Calculated properties

Crystal, Theory, Remark, Distance to the nearest Hf atom at the step's foot [angstrom], Size of the Hirshfeld local spin moment at the step foot [μ_B]
isolated W adatom on Hf(0001) at an A step (square microfacet), DFT-PBEsol, "the adatom is metastable, as it's lower once it enters or rearranges the surface", 2.60, 0.00